DFT results

formula	case	functional	remark	segregation energy from the film's middle (negative if favorable) [eV per In]
unsupported (101) nanosheet comprising 6 cationic layers of t-HfO2 (P42/nmc)	indices referred to a 3.6 × 3.6 × 5.2 Å cell, clean surfaces, 2 In substituting for Hf and 1 O vacancy per 45 Å² surface cell, dopants in the second cation layer from the surface	r²SCAN+rVV10	this method missed its lab check; the doped film is only metastable; the doped film is only metastable with the dopants in the middle	-0.811